r2SCAN+rVV10 with HSE06 band edges run on AlInP2(100) [zincblende (110)] covered by CuBr(110) finished: valence offset (film less substrate) = -0.230 eV, conduction offset (film less substrate) = -0.229 eV
r2SCAN+rVV10 run on SrPd2(110) grown on TiW(110) [bcc (110)] finished: work of separation = 3.41 J/m², shortest distance across = 2.38 Å, contact potential = -0.779 eV
r2SCAN+rVV10 with HSE06 band edges run on Fddd SrN6(011) on I-42d CuGaSe2(101), fit 2 finished: valence offset (film less substrate) = -2.35 eV, conduction offset (film less substrate) = 1.20 eV
r2SCAN+rVV10 run on BaZrO3(100) grown on PbS(100) finished: work of separation = 1.30 J/m², shortest distance across = 2.68 Å, interface dipole = -0.285 eV
r²SCAN run on InP(100)/Tl interface finished: interface energy = 0.750 J/m²
r2SCAN+rVV10 run on Ru(0001)–MgWO4(010) (wolframite structure) interface (remark: this method failed a lab check: a work of adhesion's change between two substrates) finished: work of separation = 1.13 J/m², work of adhesion (at most twice the metal's surface energy) = 1.13 J/m², contact angle = 131 degrees
r2SCAN+rVV10 with HSE06 band edges run on KBrO3(11-20) covered by MgF2(100) finished: valence offset (film less substrate) = -2.23 eV, conduction offset (film less substrate) = 2.62 eV
r2SCAN+rVV10 run on Ta2Si(101) grown on MgO(100) (remark: this method failed a lab check: work of separation) finished: work of separation = 1.27 J/m²
r2SCAN+rVV10 with HSE06 band edges run on SrNb2O6(010) covered by orthorhombic CaSnO3(100) finished: valence offset (film less substrate) = 0.236 eV, conduction offset (film less substrate) = -0.0662 eV
r2SCAN+rVV10 run on monolayer GaTe on W(111) (remark: the sheet didn't stay whole) finished: unrelaxed work of separation = 2.94 J/m², spacing = 1.84 Å, work function of the contact = 4.23 eV, change of vacuum level on adding the sheet = 0.376 eV
r2SCAN+rVV10 with HSE06 band edges run on MgCN2(01-12) covered by ZnGeN2(100) finished: valence offset (film less substrate) = 0.425 eV, conduction offset (film less substrate) = -1.34 eV
r2SCAN+rVV10 run on Fm-3m TaN(100) on Pna21 BeSiN2(010) finished: shortest distance across = 1.72 Å, interface dipole = -1.24 eV
r2SCAN with hybrid band edges run on Be2La2O5/4H-SiC (remark: a learned potential made the glass) finished: hole barrier = 2.01 eV
r2SCAN+rVV10 run on NbC(100) grown on WP2(021), coincidence cell 4 finished: work of separation = 1.58 J/m², shortest distance across = 1.79 Å, contact potential = -1.72 eV
r2SCAN+rVV10 run on CaZn2P2(0001) grown on InSe(0001) [P63/mmc] finished: work of separation = 0.446 J/m², shortest distance across = 2.75 Å, interface dipole = 0.549 eV
r2SCAN+rVV10 with HSE06 band edges run on CuGaSe2(110) covered by CaTiO3(001) finished: valence offset (film less substrate) = -3.14 eV, conduction offset (film less substrate) = -0.579 eV